| Crystal | Symmetry | System | Functional | Remark | Result |
|---|---|---|---|---|---|
| reaction of [Ga(H₂O)₆]³⁺ with C₃H₃N₂⁻ in water to give [Ga(C₃H₄N₂)(OH)(H₂O)₄]²⁺ and H₂O | - | ligand, in any protonation state: imidazole | PBE0-D3(BJ)/SMD//B3LYP-D4 with no outer waters | the same calculation in ωB97M-V/SMD missed its lab check; the method's mean absolute error on like measurements is 8.8 log units | log K for binding at 25 °C 27.7 |
| gaseous AlC8F3H15NO, the monomer of Al2(C6H9F3NO)2(Me)4 (C6H9F3NO has SMILES CC(C)(C)N=C([O-])C(F)(F)F) | - | from the crystal with space group P21/c, 2 formula units per primitive cell, an ordered model of a disordered crystal | rev-vdW-DF2 | - | permanent electric dipole moment (μ) 3.25 D |
| non-crystalline In–Ga–Zn oxide with [In]:[Ga]:[Zn] = 2:1:2 | - | Ga atom (bonded to 4 O at 1.79 to 1.91 Å), non-defective cell, melt-quench realization 3 | HSE06 on r2SCAN geometries | such values missed their lab check; a learned potential made the glass | ⁷¹Ga quadrupole coupling C_Q (eQV_zz/h) -26.2 MHz |
| amorphous Al₂O₃ with 7.2 OH/nm² | - | reaction [C5H9O2]* + MoO2Cl2 → Cl* + [C5H9O2]MoO2Cl at a full inhibitor layer of pivalic acid (bound by tBuCOOH + OH* → C5H9O2* + H2O; 3.6 per nm²), less one molecule per cell,, 1.11 nm² periodic slab, gas held at 10 Pa | transition-state theory on optB88-vdW//r2SCAN+rVV10 | not checked against measurements; from a constrained structure, not a true saddle; one patch of a glass that a learned potential made; the products lie above the transition state; the slab has a lower form; with estimated vibrations | log10 of net reaction events per site per second at 250 °C, disregarding competing reactions -9.2; log10 of net reaction events per site per second at 400 °C, disregarding competing reactions -7.2; log10 of net reaction events per site per second at 550 °C, disregarding competing reactions -5.9 |
| aqueous cleavage of the Si-B bond of Si(OH)3-BH3⁻ (a cluster model of boron-doped silicon) by OH⁻ | - | 3 further explicit waters, etchant at 1 mol/L, an alternative to the lowest path found, dissociative path | PBE0-D3(BJ)/SMD//B3LYP-D4 | this method missed its lab check; continuum solvation is poor at so high a charge | activation free energy at 25 °C (largest rise from the reactants or any earlier minimum) 147.9 kJ/mol |
| an interstitial O2 molecule in amorphous In-Zn oxide (In:Zn = 1:5) | - | at a site beside a void where it rests at charge 0 as a triplet O2 molecule, with O bonded to Zn at 2.27 Å, and O bonded to Zn at 2.34 Å, Zn at 2.50 Å | r²SCAN | a learned potential made the glass; not checked against measurements, and a related check on crystals missed; one site in one model; in a larger cell the conduction band may take its electrons | transition level ε(0/2-) measured down from the CBM 0.43 eV; transition level ε(-/2-) measured down from the CBM 0.02 eV |
| the aqueous cleavage of the Si-O bond of Si(OCH3)2(CH=CH2)-OCH3 by acid hydrolysis with H3O⁺ | - | 3 further explicit waters, etchant at 1 mol/L, associative path | PBE0-D3(BJ)/SMD//B3LYP-D4 | this method missed its lab check; the change with temperature is unreliable; probably too high, as the hydronium must stay beside the bond | log10 k (Eyring, per bond, k in s⁻¹, 80 °C, 1 M etchant) -1.0; log10 k (Eyring, per bond, k in s⁻¹, 160 °C, 1 M etchant) -0.1 |
| amorphous SiO2 with 4.1 OH per nm² | - | reaction O-[C3H9Si]* + Hf(OiPr)4 → O-Hf(OiPr)3* + [C3H9Si]OiPr (Hf(OiPr)4 = tetraisopropoxohafnium) at a full inhibitor layer of (dimethylamino)trimethylsilane (bound by SiMe3(NMe2) + H* → SiC3H9* + C2H7N; 2.8 per nm²), less one molecule per cell,, 1.45 nm² cell, gas at 10 Pa | transition-state theory on ωB97M-V//r2SCAN+rVV10 | not checked against measurements; crowded by its periodic images; from a constrained structure, not a true saddle; one patch of a glass that a learned potential made; the slab has a lower form; the top may be a constrained point on the way into the layer; with estimated vibrations | log10(k/s⁻¹) from the adsorbed state at 250 °C 6.3 |
| gaseous In(NMe2) | - | name: (dimethylamido)indium | ωB97M-V//ωB97X-D3(BJ) | more diffuse functions might bind the anion more | proportion of In 5p character in the extra electron's orbital in the optimised anion structure 98 %; r_rms (added-electron orbital, anion at its optimized geometry) 3.1 Å |
| ZrHfO₄ | Pc, #7 | defect pair of F at the O position and an O vacancy, polar orthorhombic phase, Hf and Zr in alternate (001) planes, charge 0, spin 1/2, on the O site with 2 Hf and 1 Zr at a mean 2.11 Å and the O site with 2 Hf and 2 Zr at a mean 2.19 Å, about C1 symmetry, nucleus: O with 2 Hf at 2.03 to 2.13 Å and 1 Zr at 2.17 Å, 5.0 Å from the atom with the most spin | r2SCAN on HSE06 geometries | in a test radical the isotropic part was over 25% off the all-electron value | isotropic part of the ¹⁷O hyperfine tensor -5.03 MHz; anisotropic part b of the ¹⁷O hyperfine interaction (A∥ = a_iso + 2b) -0.98 MHz |
| non-crystalline In–Ga–Zn oxide with [In]:[Ga]:[Zn] = 4:2:3 | - | O atom (bonded to 2 In and 1 Ga; 2.71 Å from the defect) at an O vacancy (charge +2; the missing O was bonded to 2 In, 1 Ga and 1 Zn; nearest metals Zn at 2.0 Å, In at 2.2 Å, Ga at 2.3 Å, In at 2.6 Å and Zn at 3.1 Å) | r²SCAN | such values missed their lab check; a learned potential made the glass | C_Q(¹⁷O) 4.79 MHz; EFG asymmetry parameter η 0.73 |
| gas-to-solid reaction forming one Ru(s) from RuCl₄(g) and 2/3 B₂H₆(g), with 4/3 BCl₃(g) and 2 H₂(g) as by-products | - | - | ωB97M-V with measured sublimation enthalpies | this method missed its lab check | reaction enthalpy at 298 K -4.90 eV |
| gaseous HOCH2CH2OH | - | name: ethylene glycol | r2SCAN-D4//ωB97X-D3(BJ) | this method's mean absolute error is over its lab check's limit | VIE 9.97 eV |
| aqueous cleavage of the Si-O bond of SiF2-O in the ring SiF2O(SiH2O)4 (a cluster model of SiO2) by HF2⁻ | - | 3 additional explicit H₂O, etchant at 1 mol L⁻¹, associative reaction path | ωB97M-V/C-PCM//B3LYP-D4 | this method missed its lab check; in ωB97M-V/SMD it lies below a neighboring minimum, so is no barrier from that side | ΔG(separated reactants → H-transfer TS3) at 25 °C -9.1 kJ/mol |
| SiHCl₃* → SiHCl₂* + Cl* on Mo(110) | - | - | RPBE//rev-vdW-DF2 | the path may rise further; it probably has a faster way to split; only an estimate, as no saddle converged; further bonds break past the saddle; the reactant is unbound in this method, so this means little; the top lies below the separated reactants or products | energy barrier for the surface reaction from the adsorbed initial state -0.18 eV |
| amorphous In-Ga-Zn oxide (In:Ga:Zn = 1:1:4) | - | O atom (bonded to 2 Ga and 1 Zn; 2.77 Å from the defect) at an O vacancy (charge +2; the missing O was bonded to 1 Ga and 3 Zn; nearest metals Zn at 2.2 Å, Zn at 2.4 Å, Ga at 2.4 Å, Zn at 2.6 Å and Ga at 3.1 Å) | HSE06 on r2SCAN geometries | such values missed their lab check; a learned potential made the glass | C_Q(¹⁷O) 5.18 MHz |
| gas-phase reaction RuCp2 → RuCp + Cp | - | - | a collision-limit estimate on PBE0-D3(BJ) | not checked against measurements | log10 of an upper bound on the high-pressure rate constant in s⁻¹ at 200 °C -41.5; log10 of an upper bound on the high-pressure rate constant in s⁻¹ at 300 °C -30.4; log10 of an upper bound on the high-pressure rate constant in s⁻¹ at 400 °C -22.6 |
| pristine monoclinic HfO₂(1̄11) | - | N atom (bonded to 2 C and Si, and to Hf of the surface) of intact adsorbed SiMe3(NMe2), areal coverage of 0.76 per square nanometer | PBEsol ΔSCF on r2SCAN+rVV10 geometries | its lab check passed, but had no case like this | N 1s BE (vs. E_vac of the adsorbate-free surface, one-point calibration to experiment) 404.50 eV |
| N on O's site in amorphous In-Ga-Zn oxide (In:Ga:Zn = 4:1:1) | - | at an O site originally bonded to Zn at 2.02 Å, In at 2.16 Å, In at 2.16 Å, In at 2.39 Å | HISS | a learned potential made the glass; not checked against measurements, and a related check on crystals missed; one site in one model | O vacancy filling energy relative to ½N₂ (q = 0 empty, q = -1 filled, EF at the CBM, negative if exothermic) -0.02 eV; O vacancy filling energy relative to ½N₂ (q = +2 empty, q = -1 filled, EF at the CBM, negative if exothermic) -0.05 eV |
| bare Si(100), with buckled dimers (p(2×2)) | - | band of the umbrella of CH3 bonded to Si (3 modes per cell) at the reacting site after the step SiMe3(NMe2) → SiMe3* + NMe2*, 1.2 nm² cell | GGA-PBEsol | not checked against measurements; the product may have lower forms; rough, from few k-points | in-plane infrared intensity Ix + Iy per cell 82 km/mol |
| non-crystalline In–Ga–Zn oxide with [In]:[Ga]:[Zn] = 1:2:1 | - | O atom (neighbours Zn at 1.93 Å (which has 4 O), Zn at 1.94 Å (4 O), Zn at 2.01 Å (4 O), Ga at 2.02 Å (5 O)), melt-quench model no. 4, without defects, 1 eV smearing, energy calibration from the experimental ZnO peak position | LAK with a full core hole on r2SCAN geometries | such values missed their lab check; a learned potential made the glass | rising-edge energy at 0.25 Mb in the O K-edge absorption spectrum 532.41 eV; center of gravity of the O K-edge absorption from 528 to 548 eV 538.76 eV; energy of the 1st of 3 peaks in the oxygen K-edge X-ray absorption spectrum 534.6 eV; O K-edge photoabsorption peak location (no. 2 of 3) 536.7 eV; O K-edge photoabsorption peak location (no. 3 of 3) 542.9 eV |
| gas-phase TS for protolytic formation of Al(NH₂NH)(C₂H₅)₂ from Al(C₂H₅)₃ and N₂H₄ with release of C₂H₆ | - | on the S = 0 spin surface | ωB97X-D3(BJ) | - | bond-forming H···C distance 1.44 Å; Mayer's bond order for the nascent hydrogen-carbon bond 0.39 |
| α-GaN | - | defect pair of Si at the Ga position and a N vacancy, spin magnetic moments of 1 and 0 μB in charge states +3 and +2, respectively, metastable in charge state +3 | HISS | one charge is never the lowest (negative U); the pair isn't bound at some charges; such values missed their lab check | energy released on relaxing charge state +3 from the equilibrium geometry of charge state +2 to its own 0.95 eV; Huang–Rhys factor S for relaxation in charge state +3 from the geometry of charge state +2 33; effective phonon energy ħΩ in charge state +3, along the +3/+2 configuration coordinate 26 meV; energy released on relaxing charge state +2 from the equilibrium geometry of charge state +3 to its own 1.05 eV; Huang–Rhys factor S for relaxation in charge state +2 from the geometry of charge state +3 31; effective phonon energy ħΩ in charge state +2, along the +3/+2 configuration coordinate 31 meV |
| NiNbSi | Pnma, #62 | r²SCAN geometry, b < a < c setting | PBEsol + Boltzmann transport with a constant mean free path | the same calculation in r2SCAN missed its lab check | apparent carrier concentration from the magnitude of the mean Hall coefficient at 295 K 4.22 ×10²² cm⁻³; μH/λ at 295 K (mean free path λ in nm) 0.837 cm² V⁻¹ s⁻¹ |